Formula & Symmetry & System & Functional & Remark & Result & observed \\
\hline
α-GeSe & - & Al interstitial & DD-RSH-CAM & a lower state may be missing; this method missed its lab check & transition level above valence band (+3/+1) 0.50 eV; transition level below conduction band (+3/+1) 0.79 eV & - \\
β-Si3N4 & P63/m & Ge on N's site, on the N site with 3 Si neighbours at a mean 1.73 Å, net spin 1 μB at charge +2 and 0 μB at charge +1 & HISS & one charge is never the lowest (negative U); this method missed its lab check & transition level above valence band (+2/+1) 0.62 eV; transition level below conduction band (+2/+1) 6.00 eV & - \\
rhombohedral LiNbO$_3$ & R3c & substitutional Cr on the Li site & DD-RSH-CAM & less sure for a partly filled d or f shell; this method missed its lab check & transition level above valence band (+4/+2) 1.55 eV; transition level below conduction band (+4/+2) 4.74 eV; transition level above valence band (+2/+1) 4.99 eV; transition level below conduction band (+2/+1) 1.31 eV & - \\
monoclinic HfO2 & P21/c & Mo on Hf's site, net spin 1 μB at charge -3 and 0 μB at charge -4, in a metastable form at charge -3 & DFT (r2SCAN) & one charge is never the lowest (negative U); one charge would lose its carrier to a band; this method missed its lab check & transition level above valence band (-3/-4) 4.74 eV; transition level below conduction band (-3/-4) -0.15 eV & - \\
Au_Se in free-standing monolayer InSe & - & - & r²SCAN+rVV10 & such values missed their lab check & transition level above valence band (0/-1) 1.96 eV; transition level below conduction band (0/-1) 0.11 eV; transition level relative to the vacuum level (0/-1) -4.30 eV & - \\
monoclinic WO$_3$ & P2$_1$/c & substitutional Ga on the W site & DD-RSH-CAM & - & transition level above valence band (+2/+1) 1.97 eV; transition level below conduction band (+2/+1) 1.90 eV; transition level above valence band (+1/0) 2.23 eV; transition level below conduction band (+1/0) 1.64 eV & - \\
monoclinic ZrO$_2$ & - & O monovacancy, O site, CN = 4 (Zr), d$_{avg}$ = 2.21 Å, M = 0 μB (q = 0), 1 μB (q = -1) & DD-r²SCAN & - & transition level above valence band (0/-1) 5.40 eV; transition level below conduction band (0/-1) 0.61 eV & - \\
anosovite-type Ta$_3$N$_5$ & - & Cu interstitial & r²SCAN with HSE06 band edges & a lower state may be missing; less sure for a partly filled d or f shell & transition level above valence band (+3/+2) 0.33 eV; transition level below conduction band (+3/+2) 1.94 eV; transition level above valence band (+2/+1) 0.57 eV; transition level below conduction band (+2/+1) 1.70 eV & - \\
ZnO & - & substitutional Pd on the Zn site & hybrid DFT (HSE06) & less sure for a partly filled d or f shell; the host's gap may be too narrow & transition level above valence band (+1/0) 1.21 eV; transition level below conduction band (+1/0) 1.34 eV & - \\
cubic SrTiO$_3$ & Pm$\bar{3}$m & substitutional Si on the Sr site & DD-RSH-CAM & the perfect host is probably unstable at 0 K & transition level above valence band (+2/0) 3.76 eV; transition level below conduction band (+2/0) 0.51 eV & - \\
monoclinic Ga$_2$O$_3$ & - & substitutional Hg on the Ga site, lowest formation energy configuration for each q & DFT (r2SCAN) & not checked against measurements & transition level above valence band (0/-1) 1.02 eV; pressure coefficient of the transition level's height above the valence band (0/-1) 16 meV/GPa; pressure coefficient of the transition level's depth below the conduction band (0/-1) 29 meV/GPa & - \\
O interstitial in amorphous In-Ga-Zn-O (In:Ga:Zn = 5:1:6) & - & averaged over sites & DFT (r2SCAN) & a learned potential made the glass; not checked against measurements, and a related check on crystals missed & transition level above valence band (0/-2) 0.54 eV & - \\
low quartz (SiO$_2$) & - & substitutional Ir on the Si site & G0W0@r²SCAN + r²SCAN relaxation energies & spin-orbit coupling matters here, and is left out; less sure for a partly filled d or f shell; an unsure finite-size correction; the carriers may be the host's own; a charge may not be stable; the host's gap may be too narrow; not converged with the cell's size; not checked against measurements & transition level above valence band (+2/+1) 1.18 eV & - \\
zinc-blende ZnS & - & substitutional Sb on the S site & DD-RSH-CAM & this method missed its lab check & transition level above valence band (+3/+1) 0.75 eV; transition level below conduction band (+3/+1) 3.35 eV; transition level above valence band (+1/0) 1.32 eV; transition level below conduction band (+1/0) 2.78 eV; transition level above valence band (0/-1) 1.99 eV; transition level below conduction band (0/-1) 2.10 eV & - \\
AlN & - & H interstitial, lowest formation energy configuration for each q & DD-r²SCAN & not checked against measurements & transition level above valence band (+1/-1) 3.72 eV; pressure coefficient of the transition level's height above the valence band (+1/-1) -4 meV/GPa; pressure coefficient of the transition level's depth below the conduction band (+1/-1) 48 meV/GPa & - \\
Mn on W's site beside a vacancy of S in free-standing monolayer 2H-WS2 & - & - & r²SCAN+rVV10 with spin–orbit coupling & such values missed their lab check & transition level above valence band (-1/-2) 2.40 eV; transition level below conduction band (-1/-2) -0.69 eV; transition level relative to the vacuum level (-1/-2) -3.32 eV & - \\
vanadium on W's site in free-standing monolayer WSe2 (2H) under 2% biaxial tension & - & - & r²SCAN+rVV10 & depends on the cell's size; such values missed their lab check & transition level above valence band (+1/0) -0.20 eV; transition level below conduction band (+1/0) 1.65 eV; transition level relative to the vacuum level (+1/0) -5.64 eV & - \\
Ge & - & substitutional Cu dopant, lowest formation energy configuration for each q & DD-r²SCAN & the spin is unsure & transition level above valence band (0/-1) 0.12 eV; pressure coefficient of the transition level's height above the valence band (0/-1) -5 meV/GPa; pressure coefficient of the transition level's depth below the conduction band (0/-1) 53 meV/GPa & Ge (Fd-3m): defect level above the valence band = 0.04 eV (for Cu, acceptor) \\
an adatom of Au on free-standing monolayer SnSe (puckered) & - & - & r²SCAN+rVV10 & the same atoms are lower as another defect; an unsure charge correction; such values missed their lab check & transition level above valence band (-1/-2) 1.85 eV; transition level below conduction band (-1/-2) -0.47 eV; transition level relative to the vacuum level (-1/-2) -2.80 eV & - \\
single N-for-O substitution in an amorphous oxide with cation composition In:Ga:Zn = 10:1:1 & - & O site with Ga–O = 1.86 Å and In–O = 2.18, 2.24, 2.28 Å before defect formation & hybrid DFT (HSE06) & a learned potential made the glass; not checked against measurements, and a related check on crystals missed; one site in one model & transition level above valence band (+1/-1) 1.25 eV & - \\
zinc-blende GeSi & F-43m & H on Ge's site & G0W0@r²SCAN + r²SCAN relaxation energies & not converged with the cell's size; not checked against measurements & transition level above valence band (0/-1) 0.54 eV & - \\
single N-for-O substitution in an amorphous oxide with cation composition In:Ga:Zn = 3:2:1 & - & O site, originally CN = 3 with r(O–Ga) = 1.86, 1.95 Å and r(O–In) = 2.15 Å & hybrid DFT (HSE06) & a learned potential made the glass; not checked against measurements, and a related check on crystals missed; one site in one model & transition level above valence band (+1/-1) 1.91 eV & - \\
adjacent S vacancies on opposite sides of the layer in free-standing monolayer 1T-PtS$_2$ & - & - & hybrid DFT (HSE06) & such values missed their lab check & transition level above valence band (+1/0) 0.71 eV; transition level below conduction band (+1/0) 1.97 eV; transition level relative to the vacuum level (+1/0) -6.30 eV; transition level above valence band (0/-1) 1.85 eV; transition level below conduction band (0/-1) 0.84 eV; transition level relative to the vacuum level (0/-1) -5.17 eV & - \\
one additional Ga atom in an H-free amorphous SiOC network with 9% C & - & mean of per-cell minimum-energy sites & r²SCAN+rVV10 on r²SCAN geometries & not checked against measurements; the glass is a bond-switching model & transition level above valence band (+1/0) 3.19 eV & - \\